crystal, case, theory, remark, transition level above valence band of 4H-SiC (-2/-3) [eV]
vacant Si site near the interface of SiO2 on 4H-SiC(1-100), "4-fold C-coordinated site in 4H-SiC, 3.8 Å away from interface 2", TASK, one site in one model; the same calculation in HSE06 missed its lab check, 2.53